compound; system; theory; remark; result
a-InGaZnO4 cooled at a rate of 3 × 10¹² K/s; "Ga atom (bonded to 4 O; 3.33 Å from the defect) at interstitial H (charge -1; as H on metal; nearest metals Zn at 1.7 Å, In at 1.8 Å, In at 2.8 Å, Ga at 3.3 Å and Zn at 3.5 Å)"; LAK on r2SCAN geometries; "such values missed their lab check; a learned potential made the glass; usually not the lowest form at this charge"; C_Q(⁷¹Ga) 17.0 MHz
clean RuAl(110) slab; "surface Ru atom (bonded to 6 Al and 4 Ru, and to 2 C of the adsorbate; 0.2 Å above the adsorbate-free surface's top heavy atom) beside reacted MgCp2 (split into C5H5Mg (on Al and Ru) and C5H5 (on Ru)), 1.00 nm⁻² coverage"; r2SCAN ΔSCF on r2SCAN+rVV10 geometries; "its lab check passed, but had no case like this; other products may be lower"; "ΔBE(Ru 3d5/2) vs. the substrate peak 0.32 eV; initial-state component of the Ru 3d5/2 binding energy shift with respect to the substrate line 0.26 eV; relaxation contribution to the Ru 3d5/2 chemical shift with respect to the substrate peak 0.06 eV"